formula & case & functional & remark & electric quadrupole interaction constant C_Q(⁶⁷Zn) [MHz] \\
\hline
a-InGaZnO$_4$ at a low density of 5.24 g/cm³ & Zn atom (bonded to 4 O; 3.91 Å from the defect) at an O vacancy (charge 0; the missing O was bonded to 2 In and 1 Ga; nearest metals In at 1.7 Å, In at 1.8 Å, Ga at 2.2 Å, Ga at 2.9 Å and In at 3.4 Å) & HSE06 on r2SCAN geometries & such values missed their lab check; a learned potential made the glass & 28.9 \\